Calculated properties

When the reaction Zn* + 2 F* + en(g) → Zn vacancy + ZnF2(en)(g) (en = ethylenediamine) at a top Zn atom (originally bonded to 4 F and 1 O) on fluorine-passivated wurtzite ZnO(10-10) with 11.9 fluorine atoms per nm² (A = 1.34 nm² per surface cell) is calculated with RPBE//r²SCAN+rVV10 (remark: not checked against measurements; the surface is metastable, as it has a lower form), the energy change of the overall reaction per etched atom is 0.34 eV.